Formula, Symmetry, experiment, Method, Bulk modulus [GPa]
Pb4SnSe4Te, R3m, -, SevenNet-0 (machine-learned potential), 40
CuAu-type InGaP2, -, -, GFN1-xTB (tight binding), 73
In2GaAl2As5, R3m, -, PET-MAD-S 1.6 (machine-learned potential), 62
CdHg3STe3, Pmm2, -, r2SCAN+D4, 45
intermetallic CaBeTiPb2, P4/nmm, -, SevenNet-0 (machine-learned potential), 57
intermetallic NbCr2Ga, Ama2, -, PET-OMat-S (machine-learned potential), 148
magnesium cadmium oxide (MgCd3O4), Pm-3m, -, r²SCAN, 152
BeTa3Ga, Cmmm, -, PET-OMat-S (machine-learned potential), 173
lanthanum yttrium zirconium oxide (La3YZr4O14), R-3m, -, SevenNet-0+D3(BJ) (machine-learned potential), 162
Si7Ge3CSn3, Cm, -, PET-MAD-S 1.6 (machine-learned potential), 75
face-centered cubic gold, -, bulk modulus 166 GPa (approximate), PET-MAD-S 1.6 (machine-learned potential), 118
RuZnB4, Pmm2, -, PET-OMat-S (machine-learned potential), 203
GeSi2C2Sn, P3m1, -, GGA-PBE, 107
Na3SI, Pm-3m, -, PET-OMAD-S (machine-learned potential), 20
LaScAs2O8, I-4m2, -, GGA-PBE, 111
Ga4PSb3, Amm2, -, GGA-PBEsol, 57